Computed values

## SrZr(PO4)2 (space group P-1), Ho on Sr's site
r²SCAN with HSE06 band edges results
remark: further charges may be stable
zero-phonon line (ZPL) for hole capture at q = 0: 4.68 eV
E_rel (h⁺ capture at q = 0): 1.08 eV
average phonon energy ⟨ħω⟩ for hole trapping at a defect of charge 0: 84 meV
classical activation energy for non-radiative capture of a hole by the defect with charge 0: 2.98 eV
free-to-bound emission peak (radiative hole capture, initial q = 0): 3.60 eV
300 K emission peak width (FWHM) for capture of a VBM hole by the 0 charge state: 0.74 eV

## ZnBe2S3 (space group Fdd2), Be vacancy, site 8a at 0 0 0.5
r²SCAN with HSE06 band edges results
remark: further charges may be stable
no-phonon line energy for electron trapping by the defect in charge state -1: 2.57 eV
lattice reorganization energy λ (e⁻ capture, initial q = -1): 0.43 eV
mean phonon energy ħω for electron capture at q = -1: 52 meV
lower bound to the Huang-Rhys S factor for electron capture at a centre in charge state -1: 8.3
classical nonradiative multiphonon (NMP) barrier for electron capture in charge state -1: 2.63 eV
luminescence peak if a centre of charge -1 captures an electron radiatively: 2.13 eV